DFT results

## N on O's site in amorphous In-Ga-Zn oxide (In:Ga:Zn = 3:1:1), at an O site originally bonded to Zn at 1.92 Å, In at 2.06 Å, In at 2.08 Å, Fermi level at the conduction band minimum, against ½N2 and ½O2
HISS results
remark: a learned potential made the glass; not checked against measurements, and a related check on crystals missed; a single hole may be bound too weakly; one site in one model
formation energy (charge 0): 4.62 eV

## amorphous ternary oxide containing gallium and zinc in a mole ratio of 5 to 1, O atom (neighbours Ga at 1.82 Å (which has 3 O), Ga at 1.86 Å (4 O), Ga at 2.35 Å (5 O); 2.84 Å from the defect) at an O vacancy holding one H (charge 0; as H on metal; the missing O was bonded to 3 Ga and 1 Zn; nearest metals Ga at 1.6 Å, Ga at 1.9 Å, Ga at 2.3 Å, Zn at 2.7 Å and Ga at 3.4 Å)
LAK on r2SCAN geometries results
remark: a learned potential made the glass; this form is never the stable one in HSE06
net s spin on the atom (in its PAW sphere): 0.008 electrons
net p spin on the atom (in its PAW sphere): 0.105 electrons

## interstitial O2 molecule in amorphous In-Ga-Zn oxide (In:Ga:Zn = 2:1:2), at a site next to a void, relaxing in charge state 0 to triplet O2 with one O not bonded to any metal and the other bonded to Zn at 2.32 Å, Fermi level at the CBM, relative to O2 gas
HISS results
remark: a learned potential made the glass; not checked against measurements, and a related check on crystals missed; without dispersion; one site in one model
formation energy (charge 0): 1.34 eV
formation energy (charge -2): -0.70 eV

## gaseous ReF4, name: rhenium tetrafluoride
CCSD(T)//ωB97X-D3(BJ) results
remark: not checked against measurements; a large triples correction
vertical ionization energy: 10.95 eV

## bare W(110) versus amorphous Si3N4 with surface densities of 4.3 nm⁻² NH2 and 4.3 nm⁻² NH, initial uptake of trichloro(cyclopentadienyl)hafnium after the inhibitor acetylacetone (enol) (100 Pa; a full layer wherever it stays), at 10 Pa precursor
transition-state theory on r2SCAN+rVV10 (no better than guessing on published processes) results
remark: this method missed its lab check on sticking probabilities; first steps on ideal surfaces, not a film's selectivity; one patch of a glass that a learned potential made; the limits are for a further step that takes 1 s or no time; the slab has a lower form; this approach missed its lab check on selectivity; uptake on W(110) is rough
lower limit of log10 of the uptake rate on W(110) over that on Si3N4 (150 °C): -21.7
lower limit of log10 of the uptake rate on W(110) over that on Si3N4 (250 °C): -18.2
lower limit of log10 of the uptake rate on W(110) over that on Si3N4 (350 °C): -17.1
upper limit of log10 of the uptake rate on W(110) over that on Si3N4 (150 °C): -19.6
upper limit of log10 of the uptake rate on W(110) over that on Si3N4 (250 °C): -15.9
upper limit of log10 of the uptake rate on W(110) over that on Si3N4 (350 °C): -13.1

## an adlayer of NH2 on Ru(10-15), 1.35 nm² cell
rev-vdW-DF2 results
mean formation energy per adsorbate (0.7 per nm², against NH3(g) and H2(g)): -1.28 eV
mean formation energy per adsorbate (3.0 per nm², against NH3(g) and H2(g)): -1.24 eV
mean formation energy per adsorbate (5.9 per nm², against NH3(g) and H2(g)): -0.96 eV
mean formation energy per adsorbate (8.9 per nm², against NH3(g) and H2(g)): -0.75 eV
mean formation energy per adsorbate (10.3 per nm², against NH3(g) and H2(g)): -0.62 eV
mean formation energy per adsorbate (11.8 per nm², against NH3(g) and H2(g)): -0.47 eV

## cubic Y2O3 (Ia-3), Hf on Y's site, in its lowest form at each charge
HSE06 results
remark: the supercell may bias an open shell's anisotropy; its two charges lie on unlike sites or axes; not checked against measurements
transition level above the valence band top at a hydrostatic volume change of -1.5% (+1/0): 5.244 eV
transition level above the valence band top at a hydrostatic volume change of +1.5% (+1/0): 5.163 eV
transition level above the valence band top at -2% biaxial strain in the (001) plane in the most favourable orientation (+1/0): 5.235 eV
transition level above the valence band top at +2% biaxial strain in the (001) plane in the most favourable orientation (+1/0): 5.100 eV
transition level above the valence band top at -1% strain under uniaxial stress along [110] in the most favourable orientation (+1/0): 5.201 eV
transition level above the valence band top at +1% strain under uniaxial stress along [110] in the most favourable orientation (+1/0): 5.181 eV

## amorphous TiO2 with 4.1 OH/nm², tetrakis(dimethylamido)hafnium adsorbed on a full inhibitor layer of butylphosphonic acid (bound by BuPO3H2 + OH* → PC4H10O3* + H2O; 3.4 per nm²), 1.46 nm² supercell
rev-vdW-DF2//r2SCAN+rVV10 results
remark: not checked against measurements; one patch of a glass that a learned potential made
molecular adsorption energy (negative if bound): -0.90 eV